Computed values

compound  method  remark  harmonic phonon specific heat at 100 K [kJ/(kg K)]  harmonic phonon specific heat at 150 K [kJ/(kg K)]  harmonic phonon specific heat at 200 K [kJ/(kg K)]  harmonic phonon specific heat at 250 K [kJ/(kg K)]  harmonic phonon specific heat at room temperature [kJ/(kg K)]  harmonic phonon specific heat at 400 K [kJ/(kg K)]
melt-quenched amorphous Si$_{0.86}$Mg$_{0.14}$O$_{1.86}$  r2SCAN+rVV10  a learned potential made the glass  0.270  0.424  0.554  0.662  0.753  0.890
melt-quenched amorphous Sb$_{19}$Se$_{31}$Si$_{39}$Te$_{11}$  r2SCAN+rVV10  a learned potential made the glass  0.201  0.248  0.278  0.297  0.309  0.323